Task: estimate the harmonic transition-state theory on r2SCAN+rVV10//rev-vdW-DF2 result for the surface reaction NH₃* → NH₂* + H* over Ir(211) in the presence of 1.6 adsorbed acac groups per nm² (1.82 nm² cell, acac: acetylacetonate) (remark: the same calculation in rev-vdW-DF2 missed its lab check on clean surfaces' barriers; the layer rearranges into a lower form than its reference; the layer has a lower arrangement that the search missed; counts from the reactant's rearranged layer; the search may have missed a lower arrangement of the layer).
Answer: log10 of the forward rate constant in s⁻¹ at 200 °C 2.5, log10 of the forward rate constant in s⁻¹ at 300 °C 4.4 and log10 of the forward rate constant in s⁻¹ at 400 °C 5.7

Task: estimate the harmonic transition-state theory on rev-vdW-DF2 result for the reaction HCOOH* → HCO* + OH* on Ru(10-15) precovered with 1.2 dmbd per nm² (1.69 nm² cell, dmbd: 2,3-dimethylbutadiene) (remark: this method missed its lab check on clean surfaces' barriers; an adsorbed state may be short-lived).
Answer: log10 of the forward rate constant in s⁻¹ at 200 °C 9.3, log10 of the forward rate constant in s⁻¹ at 300 °C 10.0 and log10 of the forward rate constant in s⁻¹ at 400 °C 10.5

Task: estimate the harmonic transition-state theory on r2SCAN+rVV10//rev-vdW-DF2 result for the reaction Ti(CH3CH(CH3)O)4* + H* → Ti(CH3CH(CH3)O)3* + CH3CH(CH3)OH* on Si-terminated C54-TiSi2(111) precovered with 13.2 H per nm² (in-plane cell area 1.82 nm²) (remark: the same calculation in rev-vdW-DF2 missed its lab check on clean surfaces' barriers; the surface itself rearranges; the layer rearranges into a lower form than its reference; the layer has a lower arrangement that the search missed; the layer rearranges into a higher form than its reference, and a lower one may exist; the search may have missed a lower arrangement of the layer; may include a further rebuilding of the surface; the barrier may be too low, as DFT didn't follow the whole path; may be too fast, as any rise to the separated fragments isn't counted).
Answer: log10 of the forward rate constant in s⁻¹ at 200 °C, per site at unit coverages -5.5, log10 of the forward rate constant in s⁻¹ at 300 °C, per site at unit coverages -2.2 and log10 of the forward rate constant in s⁻¹ at 400 °C, per site at unit coverages 0.1

Q: What does harmonic transition-state theory on rev-vdW-DF2 give for the reaction Al(CH3CH(CH2)CH3)I2* → Al(CH3CH(CH2)CH3)I* + I* on Al/Cu-terminated θ-CuAl2(101) (remark: this method missed its lab check on barriers)?
A: The log10 of the forward rate constant in s⁻¹ at 200 °C is 12.2, the log10 of the forward rate constant in s⁻¹ at 300 °C is 12.3, the log10 of the forward rate constant in s⁻¹ at 400 °C is 12.3, the log10 of the backward rate constant in site⁻¹ s⁻¹ at 300 °C and unit coverages is 11.6 and the base-10 logarithm of the reactive sticking coefficient at 300 °C is 0.0.

Task: estimate the harmonic transition-state theory on r2SCAN+rVV10//rev-vdW-DF2 result for SiHCl₃* ⟶ SiHCl₂* + Cl* on a 4.0 nm⁻² Cp-precovered, Si-terminated CoSi₂(111) surface (in-plane cell area 1.49 nm²) (remark: the same calculation in rev-vdW-DF2 missed its lab check on clean surfaces' barriers; the layer has a lower arrangement that the search missed; the barrier may be too low, as DFT didn't follow the whole path).
Answer: log10 of the forward rate constant in s⁻¹ at 200 °C -7.1, log10 of the forward rate constant in s⁻¹ at 300 °C -3.6, log10 of the forward rate constant in s⁻¹ at 400 °C -1.2 and log10 of the reactive uptake coefficient at 300 °C, excluding site blocking by the layer -15.9

Q: What does harmonic transition-state theory on RPBE//rev-vdW-DF2 give for the reaction MoCpN* + H* → MoN* + CpH* on Mo/N-terminated β-Mo2N(001) (remark: only an estimate, as no saddle converged)?
A: The log10 of the forward rate constant in s⁻¹ at 200 °C, per site at unit coverages is -20.9, the log10 of the forward rate constant in s⁻¹ at 300 °C, per site at unit coverages is -15.1, the log10 of the forward rate constant in s⁻¹ at 400 °C, per site at unit coverages is -11.1 and the log10 of the backward rate constant in site⁻¹ s⁻¹ at 300 °C and unit coverages is -4.3.

Q: What does harmonic transition-state theory on rev-vdW-DF2 give for AlH₂(CH₂CHCH₂)(ads) → AlH₂(ads) + CH₂CHCH₂(ads) on NiAl(100) with Al termination (remark: this method missed its lab check on barriers; the saddle has no imaginary mode on a rigid slab; the barrier may be too low, as DFT didn't follow the whole path)?
A: The log10 of the forward rate constant in s⁻¹ at 200 °C is 10.5, the log10 of the forward rate constant in s⁻¹ at 300 °C is 10.9, the log10 of the forward rate constant in s⁻¹ at 400 °C is 11.2, the log10 of the backward rate constant in site⁻¹ s⁻¹ at 300 °C and unit coverages is 6.1 and the base-10 logarithm of the reactive sticking coefficient at 300 °C is 0.0.

Task: estimate the harmonic transition-state theory on r2SCAN+rVV10//rev-vdW-DF2 result for HfF* + H* -> Hf* + HF* on HfN(100) (Hf/N termination) (remark: the same calculation in rev-vdW-DF2 missed its lab check on barriers; freeing the products takes more than this barrier; a lower minimum lies just before the saddle; only an estimate, as no saddle converged; a reactant or product has no intact minimum).
Answer: log10 of the forward rate constant in s⁻¹ at 200 °C, per site at unit coverages -18.9, log10 of the forward rate constant in s⁻¹ at 300 °C, per site at unit coverages -13.4 and log10 of the forward rate constant in s⁻¹ at 400 °C, per site at unit coverages -9.6